Simulation summary

Within DFT-HSE06, a (331) slab of cubic Rb$_{2}$B$_{12}$H$_{12}$ (rubidium dodecahydro-closo-dodecaborate) [Fm-3] (H (out of BH) termination above H (out of BH$_{2}$), BH (out of B$_{2}$H), H (out of BH), B (out of BH), B (out of B$_{2}$H), B, RbH, BH (out of BH$_{2}$), BH, B (out of BH) and BH$_{2}$, from the bulk band edges) is found to have an electron affinity of 1.3 eV. Within r²SCAN+U, the (11-23) face of NdFe3(BO3)4 [R32] (2 O termination above B, half a layer of Fe, O, half a layer of O, Fe, half a layer of B, O, half a layer of O and O, from the bulk band edges) (remark: 4f levels left out) is found to have an electron affinity of 4.4 eV. Within DFT-HSE06, the (100) surface of SnP2O6 [P21/c] (ending in Sn over O, from the bulk band edges) is found to have an electron affinity of 1.6 eV. the orthorhombic BaAu$_{2}$GeS$_{4}$(010) surface [C222$_{1}$] (Ba termination above 2 S, from the bulk band edges) was studied in DFT-r2SCAN, where its electron affinity equals 2.9 eV.